First-principles data

When GeN$_4$Si$_2$ (space group P2$_1$/m) ((001) biaxial strain, ε = -2%) is calculated with GGA-PBE, the longest Ge–neighbour distance in the first coordination sphere is 1.852 Å and the perpendicular strain ε$_⊥$ along the (001) normal is 1.449 %.
When Ge3Si5 (space group Amm2) (+3% biaxial strain in the (001) plane) is calculated with r²SCAN, the longest Ge–neighbour distance in the first coordination sphere is 2.438 Å and the perpendicular strain ε$_⊥$ along the (001) normal is -2.172 %.
When GeSi$_9$ (space group Imm2) is calculated with GGA-PBEsol, the longest Ge–neighbour distance in the first coordination sphere is 2.398 Å.
We ran rev-vdW-DF2 on GeO$_4$Sn$_3$ (space group P2$_1$) ((010) biaxial strain, ε = -1%) and found that its longest Ge–neighbour distance in the first coordination sphere is 1.971 Å and its perpendicular strain ε$_⊥$ along the (010) normal is 0.103 %.
We ran GGA-PBE on platinum nickel germanide (PtNiGe$_2$) (space group P2$_1$/m) ((001) biaxial strain, ε = -0.5%) and found that its longest Ge–neighbour distance in the first coordination sphere is 2.850 Å and its perpendicular strain ε$_⊥$ along the (001) normal is 0.576 %.
When Ge$_4$SSe$_3$ (space group Pm) (pressurized to 6 GPa) is calculated with rev-vdW-DF2, the longest Ge–neighbour distance in the first coordination sphere is 2.575 Å and the dilatation ΔV/V is -12.61 %.
When GeMoSi (space group Pnma) is calculated with GGA-PBEsol, the longest Ge–neighbour distance in the first coordination sphere is 2.970 Å.
When SnGe3O8 (space group Pmmm) (+3% biaxial strain in the (001) plane) is calculated with GGA-PBE, the longest Ge–neighbour distance in the first coordination sphere is 2.061 Å and the perpendicular strain ε$_⊥$ along the (001) normal is -0.716 %.
We ran GGA-PBE on Sn3GeSi2N8 (space group Pm) (+2% uniaxial strain along [001]) and found that its longest Ge–neighbour distance in the first coordination sphere is 1.877 Å and its mean transverse normal strain is -0.700 %.
When MnP-type GeRh (uniaxial strain ε = +1.6% along [100]) is calculated with r²SCAN, the longest Ge–neighbour distance in the first coordination sphere is 2.872 Å and the mean transverse normal strain is -0.695 %.
When GeO$_2$ (space group C2/c) ((001) biaxial strain, ε = -0.8%) is calculated with GGA-PBE, the longest Ge–neighbour distance in the first coordination sphere is 1.770 Å and the perpendicular strain ε$_⊥$ along the (001) normal is 0.352 %.
When Ti4Ni4GeSi3 (space group Pm) (at 16 GPa) is calculated with GGA-PBEsol, the longest Ge–neighbour distance in the first coordination sphere is 2.567 Å and the dilatation ΔV/V is -7.197 %.
We ran GGA-PBE on Ge3Si3N8 (space group C2) (+2.4% biaxial strain in the (010) plane) and found that its longest Ge–neighbour distance in the first coordination sphere is 1.903 Å and its perpendicular strain ε$_⊥$ along the (010) normal is -2.433 %.
When GeSi2 (space group Cm) (-2% uniaxial strain along [010]) is calculated with GGA-PBEsol, the longest Ge–neighbour distance in the first coordination sphere is 2.423 Å and the mean transverse normal strain is 0.418 %.
When SnGe2Si2 (space group Cm) (+1% biaxial strain in the (001) plane) is calculated with r²SCAN, the longest Ge–neighbour distance in the first coordination sphere is 2.642 Å and the perpendicular strain ε$_⊥$ along the (001) normal is -0.610 %.
We ran GGA-PBE on Ni2Ge (space group Pnma) and found that its longest Ge–neighbour distance in the first coordination sphere is 2.818 Å.
When CoGeNa$_2$O$_4$ (space group Pmn2$_1$) ((100) biaxial strain, ε = -2%) is calculated with GGA-PBEsol, the longest Ge–neighbour distance in the first coordination sphere is 1.788 Å and the perpendicular strain ε$_⊥$ along the (100) normal is 1.464 %.
We ran GGA-PBE on SnSiGe2 (space group Pmm2) (at 1 GPa) and found that its longest Ge–neighbour distance in the first coordination sphere is 2.629 Å and its dilatation ΔV/V is -1.793 %.
When orthorhombic Cu2GeSe3 (space group Imm2) (-1.5% biaxial strain in the (001) plane) is calculated with r²SCAN, the longest Ge–neighbour distance in the first coordination sphere is 2.496 Å and the perpendicular strain ε$_⊥$ along the (001) normal is 1.860 %.
We ran GGA-PBEsol on GeO$_6$Si$_2$ (space group C222) ((100) biaxial strain, ε = -2%) and found that its longest Ge–neighbour distance in the first coordination sphere is 1.727 Å and its perpendicular strain ε$_⊥$ along the (100) normal is 1.988 %.
We ran GGA-PBE on As$_4$GeSiSn (space group P2) ((001) biaxial strain, ε = -1%) and found that its longest Ge–neighbour distance in the first coordination sphere is 2.525 Å and its perpendicular strain ε$_⊥$ along the (001) normal is 0.860 %.
We ran GGA-PBE on Ni4SiGe3 (space group Pm) (+3% biaxial strain in the (001) plane) and found that its longest Ge–neighbour distance in the first coordination sphere is 2.933 Å and its perpendicular strain ε$_⊥$ along the (001) normal is -3.324 %.
We ran r²SCAN on nickel germanide (NiGe$_2$) (space group Cmce) ((001) biaxial strain, ε = +1%) and found that its longest Ge–neighbour distance in the first coordination sphere is 3.085 Å and its perpendicular strain ε$_⊥$ along the (001) normal is -0.638 %.
When C$_4$Ge$_2$Si$_3$Sn$_3$ (space group Cm) ((001) biaxial strain, ε = +3%) is calculated with GGA-PBEsol, the longest Ge–neighbour distance in the first coordination sphere is 2.632 Å and the perpendicular strain ε$_⊥$ along the (001) normal is -2.168 %.
When GeSi (space group Pmm2) is calculated with GGA-PBE, the longest Ge–neighbour distance in the first coordination sphere is 2.478 Å.
We ran GGA-PBEsol on C$_7$GeSi$_8$ (space group Pm) (uniaxial strain ε = +1.5% along [010]) and found that its longest Ge–neighbour distance in the first coordination sphere is 2.241 Å and its mean transverse normal strain is -0.273 %.
We ran r²SCAN on GeSiO4 (space group P21) (+1.5% uniaxial strain along [100]) and found that its longest Ge–neighbour distance in the first coordination sphere is 1.738 Å and its mean transverse normal strain is 0.073 %.
When Pd2Ni2GeSi3 (space group Pm) (-1.5% uniaxial strain along [001]) is calculated with GGA-PBE, the longest Ge–neighbour distance in the first coordination sphere is 2.704 Å and the mean transverse normal strain is 0.579 %.
We ran GGA-PBEsol on GeSiTi (space group Fdd2) ((001) biaxial strain, ε = -0.8%) and found that its longest Ge–neighbour distance in the first coordination sphere is 2.807 Å and its perpendicular strain ε$_⊥$ along the (001) normal is 0.179 %.
When Fe$_3$Ge$_5$HfMn$_3$Si (space group P2) ((100) biaxial strain, ε = +1.6%) is calculated with GGA-PBEsol, the longest Ge–neighbour distance in the first coordination sphere is 3.172 Å and the perpendicular strain ε$_⊥$ along the (100) normal is -0.853 %.
We ran GGA-PBEsol on Si5GeN8 (space group Pm) (-2.4% biaxial strain in the (100) plane) and found that its longest Ge–neighbour distance in the first coordination sphere is 1.828 Å and its perpendicular strain ε$_⊥$ along the (100) normal is 1.824 %.
We ran r²SCAN+D3(BJ) on GeS$_2$ (space group Ibam) ((001) biaxial strain, ε = -1.2%) and found that its longest Ge–neighbour distance in the first coordination sphere is 2.226 Å and its perpendicular strain ε$_⊥$ along the (001) normal is 0.036 %.